Relaxed structures from a DFT study of CH3 adsorbed on Ru/Si-terminated CsCl-type RuSi(110) precovered with 14.4 Si per nm²

They can include metastable forms and reference structures, such as a clean host or a free molecule. Learned potentials proposed many of the starting structures, and made any amorphous part.

A slab (CH3Ru32Si46), relaxed in rev-vdW-DF2 with the first 32 atoms held:
82
Lattice="10.1525 0 0 -3.3842 9.5719 0 0 0 25" pbc="T T F"
Ru 0.846 1.196 6
Si 3.384 1.196 6
Ru 5.922 1.196 6
Si 8.46 1.196 6
Si 0 3.59 6
Ru 2.538 3.59 6
Si 5.076 3.59 6
Ru 7.614 3.59 6
Ru -0.846 5.982 6
Si 1.692 5.982 6
Ru 4.23 5.982 6
Si 6.768 5.982 6
Si -1.692 8.375 6
Ru 0.846 8.375 6
Si 3.384 8.375 6
Ru 5.922 8.375 6
Si 0 0 8.072
Ru 2.538 0 8.072
Si 5.076 0 8.072
Ru 7.614 0 8.072
Ru -0.846 2.393 8.072
Si 1.692 2.393 8.072
Ru 4.23 2.393 8.072
Si 6.768 2.393 8.072
Si -1.692 4.786 8.072
Ru 0.846 4.786 8.072
Si 3.384 4.786 8.072
Ru 5.922 4.786 8.072
Ru -2.538 7.179 8.072
Si 0 7.179 8.072
Ru 2.538 7.179 8.072
Si 5.076 7.179 8.072
Ru 0.855 1.192 10.148
Si 3.373 1.195 10.149
Si 0.021 3.6 10.132
Ru 2.546 3.587 10.14
Ru 7.599 3.594 10.119
Ru -0.86 5.996 10.12
Si 1.721 6.001 10.142
Si 6.749 5.975 10.134
Si -1.707 8.355 10.125
Ru 0.858 8.381 10.139
Ru 5.925 1.204 10.165
Si 8.488 1.218 10.172
Si 5.051 3.571 10.156
Ru 4.23 5.991 10.169
Si 3.408 8.389 10.193
Ru 5.924 8.377 10.153
Si 5.058 0.021 12.139
Si 8.42 4.794 12.082
Si 0.019 7.176 12.119
Ru 7.724 0.095 12.243
Si 1.721 2.39 12.241
Si 6.835 2.391 12.18
Ru -0.784 2.553 12.184
Ru 5.849 4.712 12.224
Ru 0.918 4.872 12.157
Si 5.097 7.145 12.236
Ru 7.584 7.099 12.236
Si -3.333 9.543 12.163
Ru -0.9 9.507 12.211
Ru 4.177 2.335 12.257
Si 3.366 4.812 12.28
Ru 2.561 7.292 12.283
Si -0.677 4.265 14.24
Si 3.694 0.423 14.33
Si 5.712 3.24 14.317
Si 7.184 5.189 14.334
Si 0.856 6.164 14.292
Si -1.041 7.914 14.297
Si 9.336 0.412 14.411
Si 0.593 2.296 14.439
Si 3.989 6.946 14.419
Si 2.496 8.842 14.377
Si 7.154 1.247 14.471
Si 3.27 2.815 14.525
Si 6.642 7.531 14.528
Si 2.784 5.115 15.337
C 2.791 5.027 17.228
H 2.013 4.333 17.582
H 3.766 4.672 17.596
H 2.594 6.023 17.655

A slab (CH3Ru32Si46), relaxed in rev-vdW-DF2 with the first 32 atoms held:
82
Lattice="10.1525 0 0 -3.3842 9.5719 0 0 0 25" pbc="T T F"
Ru 0.846 1.196 6
Si 3.384 1.196 6
Ru 5.922 1.196 6
Si 8.46 1.196 6
Si 0 3.59 6
Ru 2.538 3.59 6
Si 5.076 3.59 6
Ru 7.614 3.59 6
Ru -0.846 5.982 6
Si 1.692 5.982 6
Ru 4.23 5.982 6
Si 6.768 5.982 6
Si -1.692 8.375 6
Ru 0.846 8.375 6
Si 3.384 8.375 6
Ru 5.922 8.375 6
Si 0 0 8.072
Ru 2.538 0 8.072
Si 5.076 0 8.072
Ru 7.614 0 8.072
Ru -0.846 2.393 8.072
Si 1.692 2.393 8.072
Ru 4.23 2.393 8.072
Si 6.768 2.393 8.072
Si -1.692 4.786 8.072
Ru 0.846 4.786 8.072
Si 3.384 4.786 8.072
Ru 5.922 4.786 8.072
Ru -2.538 7.179 8.072
Si 0 7.179 8.072
Ru 2.538 7.179 8.072
Si 5.076 7.179 8.072
Si 3.417 1.235 10.133
Ru 5.913 1.186 10.15
Ru 2.538 3.586 10.125
Si 5.102 3.623 10.132
Ru 7.611 3.575 10.122
Ru 4.214 5.987 10.137
Si 3.362 8.33 10.147
Si -1.674 8.406 10.143
Ru 0.837 8.367 10.123
Ru 5.936 8.369 10.122
Ru 0.84 1.198 10.155
Si 8.429 1.151 10.172
Si -0.02 3.544 10.168
Si 1.661 5.934 10.17
Ru -0.863 5.975 10.168
Si 6.788 6.009 10.157
Si 0.019 0.047 12.215
Ru 2.646 0.141 12.2
Ru 9.142 2.265 12.226
Si 1.7 2.373 12.201
Si 6.715 2.44 12.186
Ru 4.299 2.56 12.208
Ru 0.778 4.603 12.22
Si -1.657 4.719 12.187
Si 3.415 4.822 12.204
Ru 6.027 4.94 12.172
Ru 2.391 7.048 12.212
Si -0.045 7.228 12.157
Si 5.082 7.152 12.185
Ru 4.167 9.382 12.187
Si 1.74 9.529 12.177
Ru -2.485 7.357 12.251
Si 7.483 5.795 14.2
Si 4.141 1.085 14.264
Si 6.444 0.309 14.398
Si -0.151 1.396 14.445
Si 3.935 3.643 14.446
Si -0.356 4.992 14.447
Si 3.256 6.153 14.439
Si 0.99 6.92 14.416
Si 7.762 2.266 14.474
Si 1.314 3.318 14.508
Si 4.599 8.113 14.467
Si 7.116 8.391 14.498
Si -0.626 8.743 14.487
Si 6.25 4.043 15.203
C 6.256 4.231 17.092
H 5.57 5.041 17.386
H 7.263 4.47 17.465
H 5.91 3.298 17.564

A slab (CH3Ru32Si46), relaxed in rev-vdW-DF2 with the first 32 atoms held:
82
Lattice="10.1525 0 0 -3.3842 9.5719 0 0 0 25" pbc="T T F"
Ru 0.846 1.196 6
Si 3.384 1.196 6
Ru 5.922 1.196 6
Si 8.46 1.196 6
Si 0 3.59 6
Ru 2.538 3.59 6
Si 5.076 3.59 6
Ru 7.614 3.59 6
Ru -0.846 5.982 6
Si 1.692 5.982 6
Ru 4.23 5.982 6
Si 6.768 5.982 6
Si -1.692 8.375 6
Ru 0.846 8.375 6
Si 3.384 8.375 6
Ru 5.922 8.375 6
Si 0 0 8.072
Ru 2.538 0 8.072
Si 5.076 0 8.072
Ru 7.614 0 8.072
Ru -0.846 2.393 8.072
Si 1.692 2.393 8.072
Ru 4.23 2.393 8.072
Si 6.768 2.393 8.072
Si -1.692 4.786 8.072
Ru 0.846 4.786 8.072
Si 3.384 4.786 8.072
Ru 5.922 4.786 8.072
Ru -2.538 7.179 8.072
Si 0 7.179 8.072
Ru 2.538 7.179 8.072
Si 5.076 7.179 8.072
Si 3.42 1.23 10.129
Ru 5.93 1.176 10.126
Ru 2.534 3.594 10.145
Si 5.082 3.61 10.124
Ru 7.602 3.593 10.124
Si 6.793 6.016 10.124
Si -1.685 8.401 10.134
Ru 0.835 8.37 10.127
Ru 5.924 8.377 10.143
Ru 0.854 1.193 10.16
Si 8.443 1.15 10.159
Si -0.021 3.547 10.177
Si 1.676 5.932 10.182
Ru -0.852 5.973 10.161
Ru 4.226 5.98 10.15
Si 3.358 8.329 10.163
Si 6.736 2.4 12.118
Si -0.04 7.223 12.121
Si 0.023 0.031 12.242
Ru 2.637 0.138 12.22
Ru 9.134 2.261 12.202
Si 1.74 2.379 12.179
Ru 4.329 2.52 12.196
Si -1.675 4.75 12.178
Ru 5.991 4.926 12.201
Ru 2.377 7.043 12.224
Si 5.085 7.164 12.166
Ru -2.475 7.318 12.247
Ru 4.128 9.404 12.215
Si 1.708 9.548 12.174
Ru 0.762 4.606 12.262
Si 3.429 4.794 12.29
Si 3.913 0.916 14.289
Si 5.772 3.602 14.254
Si 7.273 5.653 14.254
Si 6.286 0.148 14.448
Si 7.688 2.044 14.392
Si 1.172 3.174 14.44
Si 0.888 6.678 14.362
Si 4.416 7.934 14.428
Si -0.806 8.436 14.367
Si -0.207 1.229 14.456
Si -0.538 4.805 14.477
Si 3.151 5.935 14.51
Si 6.949 8.132 14.528
Si 3.545 3.209 15.152
C 3.583 3.176 17.055
H 2.743 2.578 17.442
H 4.526 2.734 17.41
H 3.503 4.198 17.457

A slab (CH3Ru32Si46), relaxed in rev-vdW-DF2 with the first 32 atoms held:
82
Lattice="10.1525 0 0 -3.3842 9.5719 0 0 0 25" pbc="T T F"
Ru 0.846 1.196 6
Si 3.384 1.196 6
Ru 5.922 1.196 6
Si 8.46 1.196 6
Si 0 3.59 6
Ru 2.538 3.59 6
Si 5.076 3.59 6
Ru 7.614 3.59 6
Ru -0.846 5.982 6
Si 1.692 5.982 6
Ru 4.23 5.982 6
Si 6.768 5.982 6
Si -1.692 8.375 6
Ru 0.846 8.375 6
Si 3.384 8.375 6
Ru 5.922 8.375 6
Si 0 0 8.072
Ru 2.538 0 8.072
Si 5.076 0 8.072
Ru 7.614 0 8.072
Ru -0.846 2.393 8.072
Si 1.692 2.393 8.072
Ru 4.23 2.393 8.072
Si 6.768 2.393 8.072
Si -1.692 4.786 8.072
Ru 0.846 4.786 8.072
Si 3.384 4.786 8.072
Ru 5.922 4.786 8.072
Ru -2.538 7.179 8.072
Si 0 7.179 8.072
Ru 2.538 7.179 8.072
Si 5.076 7.179 8.072
Si 8.435 1.148 10.137
Ru 0.883 1.188 10.126
Si 3.41 1.225 10.117
Si -0.012 3.554 10.148
Ru 7.591 3.595 10.12
Si 6.787 6.003 10.126
Si -1.688 8.394 10.131
Ru 0.834 8.369 10.123
Ru 5.905 1.198 10.154
Ru 2.561 3.594 10.157
Si 5.102 3.607 10.154
Si 1.674 5.941 10.175
Ru -0.873 5.986 10.162
Ru 4.235 5.984 10.162
Si 3.358 8.329 10.173
Ru 5.93 8.379 10.156
Ru 9.197 2.276 12.107
Si -0.047 7.21 12.105
Si 0.026 0.051 12.225
Ru 2.624 0.149 12.206
Si 6.813 2.315 12.199
Si 1.724 2.384 12.175
Ru 0.755 4.635 12.209
Si 8.456 4.697 12.186
Ru 6 4.934 12.224
Ru 2.367 7.062 12.228
Si 5.095 7.164 12.183
Ru 4.126 9.434 12.218
Si 1.705 9.535 12.168
Ru 4.338 2.542 12.296
Si 3.397 4.81 12.257
Ru -2.481 7.345 12.303
Si 3.916 0.845 14.277
Si 5.88 3.579 14.285
Si 7.278 5.715 14.278
Si -0.909 8.407 14.325
Si 6.276 0.147 14.427
Si 9.519 1.268 14.381
Si 0.944 3.029 14.419
Si -0.546 4.842 14.428
Si 0.865 6.714 14.358
Si 4.353 7.9 14.41
Si 3.091 5.923 14.501
Si 6.835 8.267 14.541
Si 3.506 3.281 14.574
Si 7.404 2.002 15.298
C 7.358 2.235 17.178
H 6.322 2.342 17.532
H 7.919 3.136 17.47
H 7.817 1.366 17.675

A slab (CH3Ru32Si46), relaxed in rev-vdW-DF2 with the first 32 atoms held:
82
Lattice="10.1525 0 0 -3.3842 9.5719 0 0 0 25" pbc="T T F"
Ru 0.846 1.196 6
Si 3.384 1.196 6
Ru 5.922 1.196 6
Si 8.46 1.196 6
Si 0 3.59 6
Ru 2.538 3.59 6
Si 5.076 3.59 6
Ru 7.614 3.59 6
Ru -0.846 5.982 6
Si 1.692 5.982 6
Ru 4.23 5.982 6
Si 6.768 5.982 6
Si -1.692 8.375 6
Ru 0.846 8.375 6
Si 3.384 8.375 6
Ru 5.922 8.375 6
Si 0 0 8.072
Ru 2.538 0 8.072
Si 5.076 0 8.072
Ru 7.614 0 8.072
Ru -0.846 2.393 8.072
Si 1.692 2.393 8.072
Ru 4.23 2.393 8.072
Si 6.768 2.393 8.072
Si -1.692 4.786 8.072
Ru 0.846 4.786 8.072
Si 3.384 4.786 8.072
Ru 5.922 4.786 8.072
Ru -2.538 7.179 8.072
Si 0 7.179 8.072
Ru 2.538 7.179 8.072
Si 5.076 7.179 8.072
Si 3.413 1.248 10.125
Ru 2.544 3.6 10.141
Si 5.098 3.623 10.14
Ru 7.608 3.592 10.13
Si 1.667 5.937 10.141
Ru 4.247 5.992 10.146
Si 6.798 6.012 10.142
Si 3.374 8.334 10.148
Si -1.685 8.4 10.133
Ru 0.824 8.384 10.126
Si 8.438 1.148 10.176
Ru 0.866 1.196 10.159
Ru 5.913 1.204 10.157
Si -0.028 3.536 10.16
Ru -0.867 5.984 10.159
Ru 5.948 8.377 10.162
Si 3.393 4.827 12.145
Si 0.003 7.146 12.1
Si 1.744 9.503 12.114
Ru 2.678 0.197 12.247
Ru 9.144 2.262 12.213
Si 1.661 2.369 12.192
Si 6.712 2.459 12.162
Ru 0.743 4.609 12.22
Si -1.677 4.743 12.19
Ru 6.028 4.923 12.235
Ru 2.388 7.038 12.192
Si 5.107 7.155 12.183
Ru 4.147 9.385 12.222
Si 0.031 0.05 12.274
Ru 4.287 2.556 12.265
Ru -2.399 7.397 12.324
Si 4.017 0.957 14.192
Si -0.851 8.374 14.2
Si 6.319 0.176 14.432
Si 7.719 2.054 14.407
Si 3.713 3.768 14.408
Si 7.435 5.801 14.375
Si 3.248 6.16 14.391
Si 0.999 6.868 14.408
Si 4.564 8.083 14.447
Si -0.163 1.314 14.479
Si 1.196 3.281 14.478
Si 6.123 3.882 14.535
Si -0.401 4.987 14.463
Si 6.994 8.191 14.657
C 3.564 1.122 16.058
H 2.501 1.359 16.216
H 3.793 0.162 16.547
H 4.181 1.903 16.531

A slab (Ru32Si46), relaxed in rev-vdW-DF2 with the first 32 atoms held:
78
Lattice="10.1525 0 0 -3.3842 9.5719 0 0 0 25" pbc="T T F"
Ru 0.846 1.196 6
Si 3.384 1.196 6
Ru 5.922 1.196 6
Si 8.46 1.196 6
Si 0 3.59 6
Ru 2.538 3.59 6
Si 5.076 3.59 6
Ru 7.614 3.59 6
Ru -0.846 5.982 6
Si 1.692 5.982 6
Ru 4.23 5.982 6
Si 6.768 5.982 6
Si -1.692 8.375 6
Ru 0.846 8.375 6
Si 3.384 8.375 6
Ru 5.922 8.375 6
Si 0 0 8.072
Ru 2.538 0 8.072
Si 5.076 0 8.072
Ru 7.614 0 8.072
Ru -0.846 2.393 8.072
Si 1.692 2.393 8.072
Ru 4.23 2.393 8.072
Si 6.768 2.393 8.072
Si -1.692 4.786 8.072
Ru 0.846 4.786 8.072
Si 3.384 4.786 8.072
Ru 5.922 4.786 8.072
Ru -2.538 7.179 8.072
Si 0 7.179 8.072
Ru 2.538 7.179 8.072
Si 5.076 7.179 8.072
Ru 0.862 1.196 10.149
Si 3.4 1.212 10.138
Si 0.005 3.57 10.136
Ru 2.55 3.586 10.147
Si 5.088 3.583 10.15
Ru 7.606 3.582 10.124
Ru -0.873 5.994 10.128
Ru 4.232 5.981 10.149
Si 6.767 5.99 10.127
Si -1.694 8.383 10.123
Ru 0.841 8.374 10.114
Ru 5.916 1.193 10.155
Si 8.463 1.181 10.185
Si 1.694 5.966 10.155
Si 3.381 8.346 10.177
Ru 5.931 8.377 10.169
Si 8.42 4.764 12.113
Si -0.02 7.212 12.084
Si 0.05 0.012 12.216
Ru 2.563 0.051 12.196
Si 6.825 2.333 12.238
Ru 9.257 2.408 12.183
Ru 0.805 4.744 12.157
Si 3.387 4.774 12.25
Ru 5.921 4.835 12.194
Ru 2.43 7.129 12.202
Si 5.102 7.144 12.202
Si 1.719 9.53 12.182
Ru 4.162 9.526 12.231
Si 1.737 2.401 12.254
Ru 4.255 2.443 12.26
Ru -2.51 7.214 12.277
Si 3.869 0.668 14.264
Si 9.104 0.894 14.268
Si 5.835 3.376 14.273
Si -0.673 4.423 14.304
Si 7.219 5.54 14.263
Si 0.718 6.378 14.267
Si -1.005 8.198 14.288
Si 4.148 7.719 14.368
Si 6.293 0.153 14.453
Si 0.694 2.51 14.464
Si 2.949 5.706 14.492
Si 6.707 7.986 14.519
Si 3.444 3.074 14.564
Si 7.264 1.944 15.659
